Calculated properties

| formula | symmetry | functional | result | experiment |
|---|---|---|---|---|
| VAcO3 | Imma | r2SCAN+U | net magnetization 0.0 μ_B/atom | - |
| β-V2O5 | - | r2SCAN+U+rVV10 | incompressibility 66 GPa | V2O5 (Pmmn): bulk modulus 50 GPa |